At the rev-vdW-DF2//r2SCAN+rVV10 level, trichloro(cyclopentadienyl)hafnium adsorbed on a full inhibitor layer of acetic acid (bound by AcOH → C2H3O2* + ½ H2; 6.7 per nm²), less one molecule per cell, on bare Cu(111) (1.48 nm² cell) (remark: not checked against measurements; the adsorbed precursor has a lower state, perhaps behind a barrier) shows a molecular E_ads, negative for exothermic adsorption of -0.39 eV.
According to transition-state theory on ωB97M-V//r2SCAN+rVV10, the reaction F* + Hf(NMe2)4 → NMe2* + HfF(NMe2)3 (Hf(NMe2)4 = tetrakis(dimethylamido)hafnium) on non-crystalline HfO₂ with an areal fluorine density of 6.7 atoms nm⁻² (10 Pa gas pressure, 1.19 nm² cell) (remark: r2SCAN+rVV10 missed its lab check on sticking probabilities; crowded by its periodic images; one patch of a glass that a learned potential made; the slab has a lower form) has an Arrhenius activation energy at 250 °C, relative to the adsorbed state of 0.52 eV, a log10 of the surface reaction rate constant relative to the adsorbed state, k in s⁻¹, T = 250 °C of 7.4, a log kb (base 10, backward reaction, s⁻¹) at 250 °C of 10.3 and a lg(rf / s⁻¹) per site, reverse reaction excluded, T = 250 °C of 4.1.
According to transition-state theory on rev-vdW-DF2//r2SCAN+rVV10, bis(ethylcyclopentadienyl)ruthenium adsorbed on a full inhibitor layer of aniline (bound by aniline → C6H6N* + ½ H2; 4.0 per nm²) on (2×2)-O/Ru(0001) with 1/4 ML of O at hcp sites (10 Pa gas pressure, 1.76 nm² cell) (remark: not checked against measurements; with estimated vibrations) has a log10 of the equilibrium fractional coverage by the intact molecule at 250 °C, ignoring reactions of -9.4.
At the optB88-vdW//r2SCAN+rVV10 level, the reaction Hf(NMe2)4 → Hf(NMe2)3* + NMe2* (Hf(NMe2)4 = tetrakis(dimethylamido)hafnium) at a full inhibitor layer of octylphosphonic acid (bound by OctPO3H2 → PC8H18O3* + ½ H2; 5.4 per nm²) on W (110), bare (A = 1.48 nm² per cell) (remark: not checked against measurements; a surface atom is drawn up, over an unknown barrier; from a constrained structure, not a true saddle; its electronic state is in doubt; the inhibitors move aside, over an unknown barrier) shows an apparent barrier (transition state vs. separated reactants) of 14.66 eV, an ETS − EIS, with the adsorbed state as initial state (IS) of 15.49 eV and a shift of the transition-state energy by the inhibitor, inhibited less uninhibited surface, each at its best site of 17.62 eV.